At the r2SCAN meta-GGA level, monoclinic Al9La2Ni3 (No. 15) shows a nearest neighbours (Ni–Al) of 2.54 Å and a nearest neighbours (La–Al) of 3.01 Å.
At the r2SCAN meta-GGA level, YbMg (Pm-3m) shows an interband ε2 (3 eV) of 6.4 and an interband ε2 (5 eV) of 2.0.